Computed values

Compound & Functional & Δz of Ag from the topmost clean-surface atoms (positive outward) [Å] & Shift of Ag from its lattice site [Å] & Ag–Al nearest-neighbour distance [Å] & Ag–Ru nearest-neighbour distance [Å] & net Bader charge of Ag [e] & max. host atom displacement [Å] \\
\hline
Ag in place of one Ru atom in the top plane of the Al/Ru-terminated RuAl(110) surface & rev-vdW-DF2 & 0.19 & 0.21 & 2.67 & 2.99 & -0.78 & 0.11 \\